DFT results

1. Zn grown pseudomorphically on Ta(100): GGA-PBEsol (remark: the same calculation in r2SCAN+rVV10 missed its lab check on wetting) energy per atom to add monolayer 1 from the unstrained bulk metal (negative if it wets) -0.74 eV, energy per atom to add monolayer 2 from the unstrained bulk metal -0.07 eV, energy per atom to add monolayer 3 from the unstrained bulk metal 0.02 eV, change in surface energy from the first monolayer, against the bulk metal -1.09 J/m², binding energy per atom of the first monolayer against free atoms (positive if bound) 2.32 eV, energy per atom to bury the first monolayer under the substrate's top layer 1.50 eV
2. Al grown pseudomorphically on Ag(110): r2SCAN+rVV10 (remark: this method missed its lab check on wetting) energy per atom to add monolayer 1 from the unstrained bulk metal (negative if it wets) -0.13 eV, energy per atom to add monolayer 2 from the unstrained bulk metal 0.04 eV, energy per atom to add monolayer 3 from the unstrained bulk metal -0.12 eV, change in surface energy from the first monolayer, against the bulk metal -0.18 J/m², binding energy per atom of the first monolayer against free atoms (positive if bound) 3.87 eV, energy per atom to bury the first monolayer under the substrate's top layer 0.00 eV
3. Al grown pseudomorphically on Pd(111): r2SCAN+rVV10 (remark: this method missed its lab check on wetting; the program warned about an electronic state; the slab's magnetism may be an artefact) energy per atom to add monolayer 1 from the unstrained bulk metal (negative if it wets) -1.07 eV, energy per atom to add monolayer 2 from the unstrained bulk metal -0.13 eV, energy per atom to add monolayer 3 from the unstrained bulk metal 0.06 eV, change in surface energy from the first monolayer, against the bulk metal -2.61 J/m², binding energy per atom of the first monolayer against free atoms (positive if bound) 4.81 eV, energy per atom to bury the first monolayer under the substrate's top layer -0.79 eV
4. pseudomorphic Ir on Pd(111): GGA-PBEsol (remark: the same calculation in r2SCAN+rVV10 missed its lab check on wetting) energy per atom to add monolayer 1 from the unstrained bulk metal (negative if it wets) 0.60 eV, energy per atom to add monolayer 2 from the unstrained bulk metal -0.10 eV, energy per atom to add monolayer 3 from the unstrained bulk metal -0.05 eV, change in surface energy from the first monolayer, against the bulk metal 1.47 J/m², binding energy per atom of the first monolayer against free atoms (positive if bound) 7.78 eV, energy per atom to bury the first monolayer under the substrate's top layer -0.37 eV
5. Ag grown pseudomorphically on Re(0001): rev-vdW-DF2 (remark: the same calculation in r2SCAN+rVV10 missed its lab check on wetting) energy per atom to add monolayer 1 from the unstrained bulk metal (negative if it wets) -0.27 eV, energy per atom to add monolayer 2 from the unstrained bulk metal 0.00 eV, energy per atom to add monolayer 3 from the unstrained bulk metal 0.03 eV, change in surface energy from the first monolayer, against the bulk metal -0.64 J/m², binding energy per atom of the first monolayer against free atoms (positive if bound) 3.03 eV, energy per atom to bury the first monolayer under the substrate's top layer 1.65 eV
6. Os grown pseudomorphically on Ni(111): GGA-PBEsol (remark: the same calculation in r2SCAN+rVV10 missed its lab check on wetting) energy per atom to add monolayer 1 from the unstrained bulk metal (negative if it wets) 1.05 eV, energy per atom to add monolayer 2 from the unstrained bulk metal 1.25 eV, change in surface energy from the first monolayer, against the bulk metal 3.23 J/m², binding energy per atom of the first monolayer against free atoms (positive if bound) 8.41 eV
7. pseudomorphic V on monolayer h-BN: GGA-PBEsol (remark: the same calculation in r2SCAN+rVV10 missed its lab check on wetting) energy per atom to add monolayer 1 from the unstrained bulk metal (negative if it wets) 1.28 eV, energy per atom to add monolayer 2 from the unstrained bulk metal 0.40 eV, energy per atom to add monolayer 3 from the unstrained bulk metal 0.23 eV, change in surface energy from the first monolayer, against the bulk metal 3.78 J/m²
8. Os grown pseudomorphically on Pd(111): r2SCAN+rVV10 (remark: this method missed its lab check on wetting; the program warned about an electronic state; the slab's magnetism may be an artefact) energy per atom to add monolayer 1 from the unstrained bulk metal (negative if it wets) 1.18 eV, energy per atom to add monolayer 2 from the unstrained bulk metal -0.32 eV, energy per atom to add monolayer 3 from the unstrained bulk metal -0.01 eV, change in surface energy from the first monolayer, against the bulk metal 2.87 J/m², binding energy per atom of the first monolayer against free atoms (positive if bound) 7.39 eV, energy per atom to bury the first monolayer under the substrate's top layer -0.61 eV
9. pseudomorphic Cu on bare TiN(100): rev-vdW-DF2 (remark: the same calculation in r2SCAN+rVV10 missed its lab check on wetting) energy per atom to add monolayer 1 from the unstrained bulk metal (negative if it wets) 0.94 eV, energy per atom to add monolayer 2 from the unstrained bulk metal -0.22 eV, energy per atom to add monolayer 3 from the unstrained bulk metal 0.06 eV, change in surface energy from the first monolayer, against the bulk metal 1.68 J/m², binding energy per atom of the first monolayer against free atoms (positive if bound) 2.66 eV
10. Re grown pseudomorphically on Pt(111): r2SCAN+rVV10 (remark: this method missed its lab check on wetting; the slab's magnetism may be an artefact) energy per atom to add monolayer 1 from the unstrained bulk metal (negative if it wets) 0.57 eV, energy per atom to add monolayer 2 from the unstrained bulk metal -0.42 eV, energy per atom to add monolayer 3 from the unstrained bulk metal 0.09 eV, change in surface energy from the first monolayer, against the bulk metal 1.37 J/m², binding energy per atom of the first monolayer against free atoms (positive if bound) 7.39 eV, energy per atom to bury the first monolayer under the substrate's top layer -0.89 eV
11. Ir grown pseudomorphically on Cu(110): GGA-PBEsol (remark: the same calculation in r2SCAN+rVV10 missed its lab check on wetting) energy per atom to add monolayer 1 from the unstrained bulk metal (negative if it wets) 1.12 eV, energy per atom to add monolayer 2 from the unstrained bulk metal 0.07 eV, energy per atom to add monolayer 3 from the unstrained bulk metal 0.52 eV, change in surface energy from the first monolayer, against the bulk metal 2.00 J/m², binding energy per atom of the first monolayer against free atoms (positive if bound) 7.25 eV, energy per atom to bury the first monolayer under the substrate's top layer -0.65 eV
12. Pt grown pseudomorphically on Ti(0001): GGA-PBEsol (remark: the same calculation in r2SCAN+rVV10 missed its lab check on wetting; the slab's magnetism may be an artefact) energy per atom to add monolayer 1 from the unstrained bulk metal (negative if it wets) -1.42 eV, energy per atom to add monolayer 2 from the unstrained bulk metal 0.41 eV, energy per atom to add monolayer 3 from the unstrained bulk metal 0.27 eV, change in surface energy from the first monolayer, against the bulk metal -3.12 J/m², energy per atom to bury the first monolayer under the substrate's top layer 0.34 eV
13. Mo grown pseudomorphically on Ru(0001): rev-vdW-DF2 (remark: the same calculation in r2SCAN+rVV10 missed its lab check on wetting) energy per atom to add monolayer 1 from the unstrained bulk metal (negative if it wets) 0.17 eV, energy per atom to add monolayer 2 from the unstrained bulk metal 0.32 eV, energy per atom to add monolayer 3 from the unstrained bulk metal 0.40 eV, change in surface energy from the first monolayer, against the bulk metal 0.43 J/m², binding energy per atom of the first monolayer against free atoms (positive if bound) 6.59 eV, energy per atom to bury the first monolayer under the substrate's top layer -0.28 eV
14. Ru grown pseudomorphically on Ag(110): rev-vdW-DF2 (remark: the same calculation in r2SCAN+rVV10 missed its lab check on wetting) energy per atom to add monolayer 1 from the unstrained bulk metal (negative if it wets) 2.64 eV, energy per atom to add monolayer 2 from the unstrained bulk metal 0.05 eV, change in surface energy from the first monolayer, against the bulk metal 3.55 J/m², binding energy per atom of the first monolayer against free atoms (positive if bound) 4.52 eV, energy per atom to bury the first monolayer under the substrate's top layer -0.62 eV
15. Au grown pseudomorphically on W(100): GGA-PBEsol (remark: the same calculation in r2SCAN+rVV10 missed its lab check on wetting) energy per atom to add monolayer 1 from the unstrained bulk metal (negative if it wets) -0.93 eV, energy per atom to add monolayer 2 from the unstrained bulk metal -0.05 eV, energy per atom to add monolayer 3 from the unstrained bulk metal 0.02 eV, change in surface energy from the first monolayer, against the bulk metal -1.50 J/m², binding energy per atom of the first monolayer against free atoms (positive if bound) 4.66 eV, energy per atom to bury the first monolayer under the substrate's top layer 2.75 eV
16. W grown pseudomorphically on Os(0001): r2SCAN+rVV10 (remark: this method missed its lab check on wetting) energy per atom to add monolayer 1 from the unstrained bulk metal (negative if it wets) 0.25 eV, energy per atom to add monolayer 2 from the unstrained bulk metal 0.42 eV, energy per atom to add monolayer 3 from the unstrained bulk metal 0.48 eV, change in surface energy from the first monolayer, against the bulk metal 0.62 J/m², binding energy per atom of the first monolayer against free atoms (positive if bound) 8.10 eV, energy per atom to bury the first monolayer under the substrate's top layer -0.22 eV
17. pseudomorphic Zn on Rh(100): RPBE (remark: the same calculation in r2SCAN+rVV10 missed its lab check on wetting) energy per atom to add monolayer 1 from the unstrained bulk metal (negative if it wets) -0.97 eV, energy per atom to add monolayer 2 from the unstrained bulk metal 0.04 eV, energy per atom to add monolayer 3 from the unstrained bulk metal 0.02 eV, change in surface energy from the first monolayer, against the bulk metal -2.10 J/m², binding energy per atom of the first monolayer against free atoms (positive if bound) 1.71 eV, energy per atom to bury the first monolayer under the substrate's top layer 0.52 eV
18. V grown pseudomorphically on Pd(110): RPBE (remark: the same calculation in r2SCAN+rVV10 missed its lab check on wetting; the program warned about an electronic state; the slab's magnetism may be an artefact) energy per atom to add monolayer 1 from the unstrained bulk metal (negative if it wets) 0.01 eV, change in surface energy from the first monolayer, against the bulk metal 0.01 J/m², binding energy per atom of the first monolayer against free atoms (positive if bound) 4.83 eV
19. Re grown pseudomorphically on Pd(100): GGA-PBEsol (remark: the same calculation in r2SCAN+rVV10 missed its lab check on wetting) energy per atom to add monolayer 1 from the unstrained bulk metal (negative if it wets) 1.21 eV, energy per atom to add monolayer 2 from the unstrained bulk metal -0.23 eV, energy per atom to add monolayer 3 from the unstrained bulk metal 0.02 eV, change in surface energy from the first monolayer, against the bulk metal 2.59 J/m², binding energy per atom of the first monolayer against free atoms (positive if bound) 7.57 eV, energy per atom to bury the first monolayer under the substrate's top layer -1.33 eV
20. Ag grown pseudomorphically on Zr(0001): rev-vdW-DF2 (remark: the same calculation in r2SCAN+rVV10 missed its lab check on wetting) energy per atom to add monolayer 1 from the unstrained bulk metal (negative if it wets) -0.42 eV, energy per atom to add monolayer 2 from the unstrained bulk metal 0.14 eV, energy per atom to add monolayer 3 from the unstrained bulk metal 0.18 eV, change in surface energy from the first monolayer, against the bulk metal -0.76 J/m², binding energy per atom of the first monolayer against free atoms (positive if bound) 3.19 eV, energy per atom to bury the first monolayer under the substrate's top layer 0.74 eV
21. pseudomorphic iron on face-centred cubic cobalt (110): GGA-PBEsol (remark: the same calculation in r2SCAN+rVV10 missed its lab check on wetting) energy per atom to add monolayer 1 from the unstrained bulk metal (negative if it wets) 0.01 eV, energy per atom to add monolayer 2 from the unstrained bulk metal 0.20 eV, energy per atom to add monolayer 3 from the unstrained bulk metal 0.14 eV, change in surface energy from the first monolayer, against the bulk metal 0.02 J/m², binding energy per atom of the first monolayer against free atoms (positive if bound) 5.64 eV, energy per atom to bury the first monolayer under the substrate's top layer 0.09 eV
22. Ni grown pseudomorphically on the clean TiC(100) surface: RPBE (remark: the same calculation in r2SCAN+rVV10 missed its lab check on wetting) energy per atom to add monolayer 1 from the unstrained bulk metal (negative if it wets) 0.69 eV, energy per atom to add monolayer 2 from the unstrained bulk metal -0.01 eV, energy per atom to add monolayer 3 from the unstrained bulk metal -0.03 eV, change in surface energy from the first monolayer, against the bulk metal 1.19 J/m², binding energy per atom of the first monolayer against free atoms (positive if bound) 3.44 eV
23. Ti grown pseudomorphically on Fe(100): GGA-PBEsol (remark: the same calculation in r2SCAN+rVV10 missed its lab check on wetting) energy per atom to add monolayer 1 from the unstrained bulk metal (negative if it wets) -0.72 eV, energy per atom to add monolayer 2 from the unstrained bulk metal 0.03 eV, energy per atom to add monolayer 3 from the unstrained bulk metal 0.08 eV, change in surface energy from the first monolayer, against the bulk metal -1.48 J/m², binding energy per atom of the first monolayer against free atoms (positive if bound) 6.54 eV, energy per atom to bury the first monolayer under the substrate's top layer 0.30 eV
24. coherently strained Ti film on a WSe2 monolayer: r2SCAN+rVV10 (remark: this method missed its lab check on wetting) energy per atom to add monolayer 1 from the unstrained bulk metal (negative if it wets) 1.56 eV, energy per atom to add monolayer 2 from the unstrained bulk metal -0.07 eV, energy per atom to add monolayer 3 from the unstrained bulk metal 0.30 eV, change in surface energy from the first monolayer, against the bulk metal 2.65 J/m², binding energy per atom of the first monolayer against free atoms (positive if bound) 3.32 eV